First-principles data

Task: estimate the DFT (PBE) result for a (10-10) slab of Cu2InAlO4 in P-3m1 (10.8 Å film).
Answer: E_surf 0.39 J m-2

Q: What does r2SCAN meta-GGA give for a (11-20) slab of GaScN2 in R3m (9.9 Å film) (remark: doubtful: it includes the strain energy of another functional's geometry)?
A: The E_surf is 1.48 J m-2.

Task: estimate the r2SCAN meta-GGA result for a (11-20) slab of nickeline (NiAs) in P6_3/mmc (3.6 Å film) (remark: doubtful: it includes the strain energy of another functional's geometry).
Answer: E_surf 0.65 J m-2

Q: What does DFT (PBE) give for a (111) slab of Mo in Im-3m (5.4 Å film)?
A: The E_surf is 3.07 J m-2.
When Mo (bcc, Im-3m) is measured, the mean surface energy is 2.2 J/m².